Computed values

Crystal & Space group & Case & Functional & Remark & Result \\
\hline
orthorhombic titanium disilicide (TiSi2) & Cmcm, no. 63 & Ti(i) & DFT (r2SCAN) & this method missed its lab check on diffusion in compounds; its lowest form is Ti on Si's site plus Si interstitial; a lower path may exist; uses lower magnetic states in which it wasn't relaxed & Em (∥ a) 1.35 eV; Ea for diffusion ∥ a, including the formation energy, stoichiometric material at 300 °C 7.21 eV; a-direction migration barrier Em (reference: lowest metastable intermediate on the path) 1.30 eV; b-axis migration barrier 2.64 eV; activation energy for diffusion along b (formation + migration), stoichiometric crystal at 300 °C 8.49 eV; Em (∥ b) from the lowest metastable minimum on the path 0.68 eV \\
orthorhombic titanium monosilicide (TiSi) & Pnma, no. 62 & V(Ti) & DFT (r2SCAN) & this method missed its lab check on diffusion in compounds & Em (∥ a) 3.53 eV; Ea for diffusion ∥ a, including the formation energy, stoichiometric material at 300 °C 5.84 eV; b-axis migration barrier 3.05 eV; activation energy for diffusion along b (formation + migration), stoichiometric crystal at 300 °C 5.37 eV; migration energy along the c axis 3.53 eV; c-axis diffusion activation energy Q, E_f + Em, stoichiometric composition at 300 °C 5.84 eV \\
tetragonal dimolybdenum nitride (Mo2N) & I4_1/amd, no. 141 & diffusion of interstitial Cu & optB86b-vdW on r²SCAN geometries & not checked against measurements; the host's order may not be its lowest; the perfect host can distort, which makes this less sure; a lower, rearranged form of the interstitial may be missing & migration barrier in all three dimensions 2.44 eV; solution energy at the highest saddle point, relative to bulk Cu 5.17 eV \\
cubic iridium (Ir) & Fm-3m, no. 225 & Ir divacancy & DFT-PBEsol & the same calculation in r2SCAN missed its lab check on diffusion in compounds, but not in pure metals & migration barrier 1.66 eV; activation energy of diffusion, formation plus migration 5.43 eV; migration barrier relative to the lowest metastable state along the path 1.38 eV \\
cubic nickel monoaluminide (NiAl) & Pm-3m, no. 221 & Mo diffusing by the vacancy mechanism, on Ni's site, paired with a vacancy of Ni & DFT (r2SCAN) & not checked against measurements; an upper bound; activation energies built on it missed their lab check & migration barrier in all three dimensions 2.82 eV; highest saddle-point energy for solute jumps, relative to the most stable solute–vacancy pair 2.60 eV \\
Al vacancy on Al/Y-terminated D019 Al3Y(0001) & - & ideal cut & RPBE & the same calculation in r2SCAN missed its lab check on pure metals' adatoms; this ideal face wouldn't be stable in equilibrium & migration barrier 0.76 eV; Arrhenius activation energy for diffusion (formation + migration), stoichiometric material at 300 °C 1.18 eV \\
diamond-cubic germanium & - & diffusion of interstitial Al, path: the lowest for long-range travel, charge +1 & DFT (r2SCAN) & - & migration barrier 0.97 eV \\
Ti vacancy on Al-terminated L10 TiAl(100) & - & ideal cut, lowest-energy termination & DFT-PBEsol & the same calculation in r2SCAN missed its lab check on pure metals' adatoms; its lowest form is Al vacancy plus Al on Ti's site; uses lower magnetic states in which it wasn't relaxed & migration barrier along [010] 1.61 eV; ΔEf + ΔEm for diffusive transport along [010], stoichiometric crystal at 300 °C 2.71 eV; Em (⊥ [010]) 1.93 eV; sum of formation and migration energies for diffusion across [010], stoichiometric composition at 300 °C 3.03 eV \\
anatase (titania) & - & diffusion of interstitial Ge, path: the lowest for long-range travel, charge +4 & DFT (r2SCAN) & not checked against measurements & migration barrier 1.34 eV; pressure derivative of the migration barrier, dE_m/dP -1.2 Å³; dE_m/dε for in-plane biaxial strain, (001) plane (ε > 0 in tension) -9 meV/%; minimum strain derivative of the migration barrier over orientations, uniaxial stress along [100] (tensile strain positive) -44 meV/%; maximum strain derivative of the migration barrier over orientations, uniaxial stress along [100] (tensile strain positive) 36 meV/% \\
cubic zirconium mononitride (ZrN) & Fm-3m, no. 225 & Na diffusing by the vacancy mechanism, on Zr's site, paired with a vacancy of Zr & optB86b-vdW on r²SCAN geometries & not checked against measurements; activation energies built on it missed their lab check & migration barrier in all three dimensions 3.91 eV; highest saddle-point energy for solute jumps, relative to the most stable solute–vacancy pair 2.30 eV \\
TiAlN2 & I41/amd & Ru migration by the interstitial mechanism, an ordered alloy & DFT (r2SCAN) & not checked against measurements & migration energy along [100] 1.56 eV; migration barrier in all three dimensions 1.75 eV; solution energy at the highest saddle point, relative to bulk Ru 10.83 eV \\
WSi2 & I4/mmm & Co migration by the vacancy mechanism, on W's site, paired with a vacancy of W & optB86b-vdW on r²SCAN geometries & not checked against measurements; an upper bound; activation energies built on it missed their lab check & activation energy for migration within the (001) plane 6.17 eV; upper bound on the migration barrier for three-dimensional diffusion 6.64 eV; highest saddle-point energy for solute jumps, relative to the most stable solute–vacancy pair 3.28 eV \\
the Al adatom on Al/Ta-terminated D022 Al3Ta(112) & - & ideal cut & RPBE & the same calculation in r2SCAN missed its lab check on pure metals' adatoms; uses lower magnetic states in which it wasn't relaxed & migration barrier along [11-1] 0.14 eV; ΔEf + ΔEm for diffusive transport along [11-1], stoichiometric crystal at 300 °C 0.76 eV; Em (⊥ [11-1]) 0.33 eV; sum of formation and migration energies for diffusion across [11-1], stoichiometric composition at 300 °C 0.95 eV \\
diffusion of the Cu vacancy along the (112)[1-10] symmetric tilt grain boundary in θ-CuAl2 & - & - & DFT (r2SCAN) & not checked against measurements & migration barrier along [1-10] 1.40 eV; migration barrier along [11-1] 1.40 eV; lowest-direction migration energy relative to bulk 0.56 eV; migration barrier in the easiest direction minus the bulk's, plus the segregation energy -0.23 eV \\
cubic zirconium monocarbide (ZrC) & Fm-3m, no. 225 & diffusion of interstitial Ru & optB86b-vdW on r²SCAN geometries & not checked against measurements & migration barrier in all three dimensions 0.73 eV; solution energy at the highest saddle point, relative to bulk Ru 8.38 eV \\
hexagonal tungsten monocarbide (WC) & P-6m2, no. 187 & Cu diffusing by the vacancy mechanism, on C's site, paired with a vacancy of C & optB86b-vdW on r²SCAN geometries & not checked against measurements; activation energies built on it missed their lab check & activation energy for migration within the (001) plane 2.56 eV; upper bound on the migration barrier for three-dimensional diffusion 5.29 eV; highest saddle-point energy for solute jumps, relative to the most stable solute–vacancy pair 0.67 eV \\
cubic AlPd & P2_13, no. 198 & V(Pd) & RPBE & the same calculation in r2SCAN missed its lab check on diffusion in compounds & migration barrier 1.75 eV; Ea of diffusion including the defect formation energy, stoichiometric compound at 300 °C 3.23 eV \\
monoclinic AlCu & C2/m, no. 12 & Al(i), cell with β = 125° & DFT-PBEsol & the same calculation in r2SCAN missed its lab check on diffusion in compounds; its lowest form is Al on Cu's site plus Cu interstitial; the path runs obliquely to this direction & Em (∥ a) 1.10 eV; Ea for diffusion ∥ a, including the formation energy, stoichiometric material at 300 °C 2.06 eV; a-direction migration barrier Em (reference: lowest metastable intermediate on the path) 0.51 eV \\
TaSi2 & P6222 & Ag migration by the vacancy mechanism, on Si's site, paired with a vacancy of Si & DFT (r2SCAN) & not checked against measurements; activation energies built on it missed their lab check & migration energy along [001] 1.01 eV; upper bound on the migration barrier for three-dimensional diffusion 1.17 eV; highest saddle-point energy for solute jumps, relative to the most stable solute–vacancy pair 0.68 eV \\
cubic boron monoarsenide & - & diffusion of interstitial H, path: the lowest for long-range travel, charge +1 & hybrid DFT (HSE06) & not checked against measurements & migration barrier 0.71 eV; pressure derivative of the migration barrier, dE_m/dP -3.2 Å³; minimum ∂Em/∂ε_biax over orientations, (001) plane, tensile strain positive 40 meV/%; rate of change of the diffusion barrier with equibiaxial tensile strain in the (001) plane, highest value over orientations 52 meV/%; minimum strain derivative of the migration barrier over orientations, uniaxial stress along [110] (tensile strain positive) 8 meV/%; maximum strain derivative of the migration barrier over orientations, uniaxial stress along [110] (tensile strain positive) 43 meV/% \\
cubic scandium trialuminide (Al3Sc) & Pm-3m, no. 221 & La diffusing by the vacancy mechanism, on Al's site, paired with a vacancy of Al & PBEsol on r²SCAN geometries & not checked against measurements; activation energies built on it missed their lab check & migration barrier in all three dimensions 2.25 eV; highest saddle-point energy for solute jumps, relative to the most stable solute–vacancy pair 2.28 eV \\
TiN & Fm-3m & Mn migration by the vacancy mechanism, on N's site, paired with a vacancy of N & PBEsol on r²SCAN geometries & not checked against measurements; activation energies built on it missed their lab check & migration barrier in all three dimensions 2.44 eV; highest saddle-point energy for solute jumps, relative to the most stable solute–vacancy pair 0.36 eV \\
wurtzite AlN & P63mc & Cr migration by the interstitial mechanism, path: the lowest for long-range travel within one plane, charge 0 & DFT (r2SCAN) & a change of spin could lower the barrier; not checked against measurements & migration barrier 1.02 eV; pressure derivative of the migration barrier, dE_m/dP 9.3 Å³ \\
zinc-blende GaP & F-43m & Ge migration by the vacancy mechanism, path: the lowest for long-range travel, on Ga's site, paired with a vacancy of Ga, charge -2 & hybrid DFT (HSE06) & not checked against measurements & migration barrier 2.41 eV; pressure derivative of the migration barrier, dE_m/dP -0.3 Å³; minimum ∂Em/∂ε_biax over orientations, (001) plane, tensile strain positive -52 meV/%; rate of change of the diffusion barrier with equibiaxial tensile strain in the (001) plane, highest value over orientations 111 meV/%; minimum strain derivative of the migration barrier over orientations, uniaxial stress along [110] (tensile strain positive) -32 meV/%; maximum strain derivative of the migration barrier over orientations, uniaxial stress along [110] (tensile strain positive) 66 meV/% \\